## AcNbO<sub>4</sub> [No. 88]
the Bethe-Salpeter equation (on r2SCAN's bands) results
lowest singlet exciton binding energy from the Bethe–Salpeter equation: 1.384 eV
E(first bright exciton) − E(S<sub>1</sub>): 209 meV
total oscillator strength per unit volume of the lowest-energy bright exciton: 0.35 per nm³
f<sub>osc</sub> (first bright exciton, optimal polarization): 1.1 per nm³
exciton singlet–triplet splitting: 168.4 meV

## H<sub>2</sub>MnNi<sub>3</sub> [No. 123]
r²SCAN results
net spin moment: 0.8 μB/atom

## Cu4O5 [C2/m]
r²SCAN results
V/N: 10 Å^3/atom

## Cl<sub>7</sub>CsNb<sub>2</sub> [No. 43]
HSE06 results
computed lowest direct bandgap: 1.75 eV
D<sub>calc</sub>: 3.25 g/cc

## ordered K<sub>2.5</sub>Na<sub>0.5</sub>P [No. 187], gap: G0W0, wavelength: 589, thickness: 500
an independent-particle absorption spectrum (r2SCAN+rVV10, shifted to G0W0's gap) results
computed blueshift of the optical absorption onset from the electronic band gap: 0.34 eV
index of refraction n for 589 nm light: 2.79
birefringence at 589 nm: 0.019

## O<sub>7</sub>Se<sub>2</sub>Tl<sub>4</sub> [No. 8]
r2SCAN+rVV10 results
formation energy: -0.9 eV per atom

## BeLa<sub>3</sub>S<sub>7</sub>Sc [No. 173]
HSE06 results
net spin moment: 0.0 μB/atom

## F<sub>6</sub>GaGd [No. 225]
r²SCAN results
net spin moment: 0.9 μB/atom

## Li<sub>4</sub>O<sub>5</sub>U [No. 87]
r²SCAN results
D<sub>calc</sub>: 5.78 g/cc
energy relative to the most stable decomposition products: -21 meV atom⁻¹
cohesive energy of the solid: 5.31 eV per atom

## F<sub>6</sub>Na<sub>2</sub>Pu [No. 143]
r²SCAN results
formation energy: -3.5 eV per atom

## N<sub>3</sub>Ta<sub>2</sub>Zn [No. 8]
r²SCAN results
net spin moment: 0.0 μB/atom

## NaCoN [P42/mmc]
r²SCAN results
D<sub>calc</sub>: 3.53 g/cc
energy relative to the most stable decomposition products: 106 meV atom⁻¹
cohesive energy of the solid: 3.52 eV per atom

## CdMnOF2 [Cc]
r2SCAN+U results
D<sub>calc</sub>: 5.49 g/cc

## Nb<sub>5</sub>O<sub>12</sub> [No. 82]
r²SCAN results
D<sub>calc</sub>: 4.73 g/cc
energy relative to the most stable decomposition products: 22 meV atom⁻¹
cohesive energy of the solid: 6.75 eV per atom
density of states at the Fermi energy: 0.10 per eV per atom

## KLaSe<sub>2</sub> [No. 166]
r2SCAN+rVV10 results
formation energy: -2.1 eV per atom

## rock-salt PbSe
r2SCAN+rVV10 results
computed band gap: 0.6 eV
lab value: band gap 0.26 eV (rocksalt, direct)

## AlTc [No. 123]
r²SCAN results
V/N: 14 Å^3/atom

## BrClMn [No. 33]
r2SCAN+U results
net spin moment: 0.0 μB/atom

## CaI<sub>6</sub>Yb<sub>2</sub> [No. 84]
r²SCAN results
formation energy: -1.8 eV per atom

## BiF<sub>6</sub>La [No. 6]
HSE06 results
V/N: 14 Å^3/atom

## Cl<sub>8</sub>FeOs [No. 3]
r2SCAN+U+rVV10 results
energy relative to the most stable decomposition products: 28 meV atom⁻¹

## ReOs3Si3As [R3]
HSE06 results
computed lowest direct bandgap: 1.22 eV

## BaSrBiSbO6 [F-43m]
the RPA on the volume (on PBE's orbitals) results
V<sub>0</sub> (RPA): 15.45 Å^3/atom

## F<sub>4</sub>FeRb [No. 123], transition: Néel
r2SCAN linear response, Monte Carlo results
antiferromagnetic ordering temperature T_N from linear-response exchange parameters: 289 K
lab value: F4FeRb (phase not stated): Néel temperature 133 K (single crystal, Mössbauer spectroscopy)

## Cs2AgCuCl5 [P4/mmm]
r²SCAN results
V/N: 30 Å^3/atom

## orthorhombic CaHfO<sub>3</sub> [No. 62]
r²SCAN results
D<sub>calc</sub>: 6.98 g/cc
energy relative to the most stable decomposition products: -38 meV atom⁻¹
cohesive energy of the solid: 7.05 eV per atom

## MnN<sub>2</sub>Zn [No. 1]
r²SCAN results
site magnetic moment (max.): 3.05 μB
magnetic polarization J: 0.00 T
abs(P(E<sub>F</sub>)): 0.0 %
energy advantage of parallel spin alignment over the best alternative arrangement: -17.1 meV per magnetic atom

## Sb<sub>2</sub>Se<sub>2</sub>Te [No. 166]
r2SCAN+D4 results
D<sub>calc</sub>: 6.00 g/cc
energy relative to the most stable decomposition products: 14 meV atom⁻¹

## LiVN2 [P41212]
r²SCAN results
V/N: 11 Å^3/atom

## Sr3Mn2N4 [C2]
r2SCAN+rVV10 results
formation energy: -0.8 eV per atom

## Pd<sub>6</sub>PtTlZn<sub>2</sub> [No. 65]
r²SCAN results
D<sub>calc</sub>: 12.65 g/cc
energy relative to the most stable decomposition products: 79 meV atom⁻¹
cohesive energy of the solid: 3.83 eV per atom
density of states at the Fermi energy: 0.37 per eV per atom

## rutile FeO<sub>2</sub>
r2SCAN+U results
D<sub>calc</sub>: 4.81 g/cc
energy relative to the most stable decomposition products: 144 meV atom⁻¹